polar orthorhombic (Pca21) Hf0.5Zr0.5O2 with Sr on 3.12% of the cation sites and compensating vacancies on 1.56% of the O sites, clamped to the polar phase's (111) plane at -3% biaxial strain, in its own lowest orientation, one quasi-random Zr16Hf15SrO63 cell by DFT (LDA) (remark: not checked against measurements) → shortest edge of the pseudocubic cell 4.965 Å, middle edge of the pseudocubic cell 4.979 Å, longest edge of the pseudocubic cell 5.142 Å
an N dangling bond (backed by two Si and one Ga) with S in place of the N near the interface of Si3N4 on the polar faces of GaN, 1.4 Å into the amorphous Si3N4 from interface 1, the Ga face, (0001), of GaN against Si3N4 by HISS (remark: one site in one model; shallow levels aren't counted) → stable charge across the gap of GaN 0.00 e
substitutional Bi on the Ta site in amorphous Ta<sub>50</sub>Si<sub>20</sub>N<sub>30</sub>, site-averaged by RPBE on r²SCAN geometries (remark: not checked against measurements; a learned potential made the glass; some hops end in hardly any well; only 2 sites gave a value; sites were chosen for an easy hop of the host's atom) → barrier to hop into a neighbouring Ta vacancy 0.32 eV
amorphous oxide of In and Zn in the atomic ratio 1:2, O atom (bonded to 2 In and 2 Zn; 2.08 Å from the defect) at an O vacancy holding two H (charge +2; as one H on metal and a hydroxyl; the missing O was bonded to 1 In and 3 Zn; nearest metals Zn at 1.7 Å, In at 1.9 Å, Zn at 2.2 Å, Zn at 2.7 Å and In at 3.3 Å) by HSE06 on r²SCAN geometries (remark: such values missed their lab check; a learned potential made the glass) → quadrupole coupling C_Q of ¹⁷O 1.44 MHz
interstitial O near the interface of amorphous HfO2 on amorphous InGa3Zn2O8, 1.0 Å into the amorphous InGa3Zn2O8 from interface 2, bonded to 1 Hf + 1 In + 2 O at charge +2, bonded to 2 Hf + 1 In at charge -2, Fermi level at the VBM of amorphous InGa3Zn2O8, against O2 molecules by DFT-r2SCAN (remark: one site in one model; not checked against measurements) → formation energy (charge +1) 0.21 eV, formation energy (charge 0) 0.40 eV
the gas-phase protolysis SnCl2F2 + HF → SnClF3 + HCl by transition-state theory with Eckart tunneling on r²SCAN-D4//ωB97X-D3(BJ) (remark: the same calculation in ωB97M-V missed its lab check on rates) → log10 of the rate constant in cm³ molecule⁻¹ s⁻¹ (100 °C, high-pressure limit) -17.6, log10 of the rate constant in cm³ molecule⁻¹ s⁻¹ (200 °C, high-pressure limit) -16.7, log10 of the rate constant in cm³ molecule⁻¹ s⁻¹ (300 °C, high-pressure limit) -16.0, log10 of the rate constant in cm³ molecule⁻¹ s⁻¹ (400 °C, high-pressure limit) -15.5
the gas-phase protolysis BBr3 + (CH3)2NNH2 → BBr2NHN(CH3)2 + HBr by PBE0-D3(BJ)//ωB97X-D3(BJ) (remark: the same calculation in ωB97M-V missed its lab check on activation energies) → activation enthalpy at 298 K (from separated reactants, singlet path) -19.6 kJ/mol
the reaction Ni(iPr-dad)2* → Ni(CH3CH(CH3)NCHCHNC(CH3)CH3)(iPr-dad)* + H* on Ni/Si-terminated NiSi(111) precovered with 3.9 Cl per nm², 1.54 nm² cell, iPr-dad: 1,4-diisopropyl-1,4-diazabutadiene by harmonic transition-state theory on rev-vdW-DF2 (remark: this method missed its lab check on clean surfaces' barriers; the layer rearranges into a higher form than its reference, and a lower one may exist; the search may have missed a lower arrangement of the layer; any barrier to entering the layer is left out; may be too fast, as any rise to the separated fragments isn't counted) → log10 of the reaction probability per collision from the gas (300 °C, if the layer doesn't block it) -0.3
aqueous Ti-O scission with H<sub>2</sub>O<sub>2</sub> as the etching species (no O-O cleavage, Ti(OH)<sub>3</sub>-OTi(OH)<sub>3</sub> cluster for TiO<sub>2</sub>), pathway with the entering group first bound to the metal, at 1 M etchant with 3 more explicit waters by PBE0-D3(BJ)/SMD//B3LYP-D4 (remark: this method missed its lab check; the change with temperature is unreliable; the metal has fewer neighbors than in many solids, so may react far more easily than its film; the metal may hold too few waters; ωB97M-V's barriers on metals are below measured ones; forms with a further bridge, which can be much lower, were left out) → log10 of the Eyring rate per bond in s⁻¹ (80 °C, 1 mol/L of etchant) 5.6
GeO<sub>2</sub> in the amorphous state, one H2 molecule, at one cell's bottleneck, in a ring of 8 Ge and 8 O atoms, centred 2.21 Å from the nearest atom of the undisturbed glass, closest contact H to O 2.07 Å by transition-state theory on r²SCAN+rVV10 (remark: not checked against measurements; a learned potential made the glass; uncertain by an order of magnitude or more; a real film may be far more permeable) → log10 of the permeability in mol/(m s Pa) (that cell's, dilute gas, 25 °C) -18.2, log10 of the permeability in mol/(m s Pa) (that cell's, dilute gas, 200 °C) -16.4, log10 of the permeability in mol/(m s Pa) (that cell's, dilute gas, 400 °C) -15.4
decomposition of (CH<sub>3</sub>)<sub>3</sub>CNH<sub>2</sub>* into CH<sub>3</sub>C(CH<sub>2</sub>)(CH<sub>3</sub>)NH<sub>2</sub>* and H* over Ir(111) with MeCp preadsorbed at 1.9 × 10¹⁴ cm⁻², 1.61 nm² surface supercell by rev-vdW-DF2 → C-H distance in the transition state (breaking bond) 1.48 Å, magnitude of the transition state's imaginary frequency (rigid slab) 830 cm-1, net Bader charge on the adsorbate in the transition state 0.14 e, zero-point correction to the forward barrier -0.13 eV
hydroxylated monoclinic ZrO2(-111), with 4.5 bridging OH per nm², surface Zr atom (bonded to 6 O, and to N of the adsorbate; 1.4 Å below the adsorbate-free surface's top heavy atom; one of 2 alike) beside intact adsorbed Ti(NMe2)4, coverage 0.75 per nm² by HSE06 ΔSCF on r²SCAN+rVV10 geometries (remark: its lab check passed, but had no case like this; a bond of the surface opens; less sure for a transition metal in a compound) → core-level Zr 3d5/2 binding-energy shift (relative to the substrate's own line) -0.28 eV
slab of Ge(111) whose top-layer atoms are each capped with one H, etch step (*Ge)SiH2(OH) + H2O(g) → *GeH + SiH2(OH)2(g) (H2O breaking the last Si-Ge back bond), 1.25 nm² supercell by r²SCAN+rVV10 → change in the cell's outward dipole (at the transition state, from the surface before the step) 0.47 e Å, Hirshfeld charge of the reacting Ge atom (at the transition state) -0.08 e, Hirshfeld charge of the reacting Si atom (at the transition state) 0.41 e, Hirshfeld charge of the reacting O atom (at the transition state) -0.11 e, Hirshfeld charge of the reacting H atom (at the transition state) 0.13 e, change in the cell's outward dipole (after the step, with any gaseous product gone, from the surface before the step) 0.11 e Å
zinc-blende InP [F-43m], F on P's site, neutral, F relaxed off the site, like an interstitial beside a vacancy by r²SCAN + T-matrix (remark: not checked against measurements; rough, as an atom is too loosely held to be harmonic) → lowest resonant phonon-scattering frequency (sharp or broad, from the scattering phase shifts) 1.3 THz
atomic Cl adsorbed on Al-terminated Al3Ta(110) precovered with 8.6 C per nm², 1.4 nm² cell by optB88-vdW//rev-vdW-DF2 (remark: the same calculation in rev-vdW-DF2 missed its lab check on clean surfaces; the surface itself rearranges; the layer rearranges into a lower form than its reference; the layer has a lower arrangement that the search missed; may include a further rebuilding of the surface) → adsorption energy (negative if bound) -4.82 eV
the gas-phase protolysis HfI4 + PH3 → Hf(PH2)I3 + HI by ωB97M-V//ωB97X-D3(BJ) → Eckart tunneling factor at the highest transition state (100 °C) 1.2, Eckart tunneling factor at the highest transition state (200 °C) 1.1, Eckart tunneling factor at the highest transition state (300 °C) 1.1, Eckart tunneling factor at the highest transition state (400 °C) 1.1
α-cristobalite SiO2(101) with 4.9 single silanols per nm², band of the O-H stretch of hydrogen-bonded OH bonded to Hf and Si (one mode per cell) at the reacting site before the step O-HfCl3* + H2 → O-HfHCl2* + HCl (earlier: HfCl4 binds at O-H and loses Cl as HCl), 1.6 nm² cell by rev-vdW-DF2 → mean length of the stretching bonds 0.990 Å
MgO [Fm-3m], Zr on Mg's site, charge 0, spin 1, about D4h symmetry by DD-PBE0 on HSE06 geometries → net spin on all the Mg atoms 0.17 electrons, net spin on all the O atoms 0.51 electrons, net spin on all the Zr atoms 1.32 electrons
a CuInP2S6-type monolayer of CuSbP2Se6, relaxed from a polar start, dipole pointing up by DFT (LDA) (remark: not checked against measurements; another form is lower than the polar one) → lattice constant 6.388 Å, thickness between its outer atomic planes 3.45 Å, out-of-plane 2D polarization (positive upward) 3.22 pC/m, electrostatic potential step (vacuum above minus below) 0.363 V
HfSiO<sub>4</sub> in the amorphous state, reaction Si-O + HBr → Si-Br + H-O of one molecule with one Si-O bond, one representative site, d(Si–O) = 1.62 Å, ∠Si–O–Si = 138°, attacked Si bound to 4 O, leaving O to 2 Si by r²SCAN+rVV10 (remark: a learned potential made the glass; rough, as the saddle's unstable mode wasn't resolved) → zero-point correction to the transition-state energy (relative to the free gas and the empty glass) 0.09 eV
amorphous In-Zn oxide (In:Zn = 1:5), O atom (of a hydroxyl; neighbours Zn at 1.96 Å (which has 3 O), Zn at 2.02 Å (4 O), Zn at 2.04 Å (4 O); H at 1.026 Å; 1.03 Å from the defect) at an O vacancy holding two H (charge +2; as one H on metal and a hydroxyl; the missing O was bonded to 4 Zn; nearest metals Zn at 1.7 Å, Zn at 2.0 Å, Zn at 2.2 Å, Zn at 2.6 Å and In at 3.1 Å) by DFT-r2SCAN (remark: not checked against measurements; a learned potential made the glass; includes a lasting rearrangement of the glass; without the cell's charged background, about 0.2 eV higher per unit of positive charge; with the core hole its sign may differ) → initial-state O 1s binding-energy shift (relative to its element's mean in the defect-free film) 0.52 eV, initial-state O 1s binding-energy shift (relative to the same atom without the defect) 0.87 eV
aqueous silicon–hydrogen bond oxidation in the Si(SiH<sub>3</sub>)F<sub>2</sub>–H cluster model of Si with H<sub>2</sub>SO<sub>5</sub> as the oxidizer, 3 more explicit waters, c(etchant) = 1 mol/L, etchant preassembled, oxidation in multiple steps by ωB97M-V/SMD//B3LYP-D4 (remark: this method missed its lab check) → gas-phase electronic part of the Gibbs energy barrier at 25 °C 110.1 kJ/mol, continuum solvation part of the Gibbs energy barrier at 25 °C -68.0 kJ/mol, zero-point part of the Gibbs energy barrier at 25 °C 2.1 kJ/mol, thermal enthalpy part of the Gibbs energy barrier at 25 °C -0.7 kJ/mol, entropic (-TΔS) part of the Gibbs energy barrier at 25 °C 53.7 kJ/mol
amorphous oxide of Ga and Zn in the atomic ratio 5:1, O atom (bonded to 3 Ga; to 2 Ga without the defect; 2.51 Å from the defect) at an O vacancy (charge 0; the missing O was bonded to 3 Ga and 1 Zn; nearest metals Ga at 1.6 Å, Ga at 1.8 Å, Ga at 2.1 Å, Zn at 2.7 Å and Ga at 3.5 Å) by DFT-r2SCAN (remark: not checked against measurements; a learned potential made the glass; with the core hole its sign may differ) → initial-state O 1s binding-energy shift (relative to its element's mean in the defect-free film) 0.28 eV, initial-state O 1s binding-energy shift (relative to the same atom without the defect) 0.29 eV
single Zr atom on free-standing monolayer 1H-MoSe<sub>2</sub> with a single Mo vacancy by r²SCAN+rVV10 (remark: this method missed its lab check) → binding energy (at its deepest site, against the free atom, positive if bound) 12.83 eV, energy relative to the free atom (at the transition state for passing through) -6.38 eV, energy relative to bulk Zr (at its deepest site) -6.87 eV, energy relative to bulk Zr (at the transition state for passing through) -0.43 eV, energy relative to an adatom on the pristine sheet (at its deepest site) -10.45 eV, energy relative to an adatom on the pristine sheet (at the transition state for passing through) -4.01 eV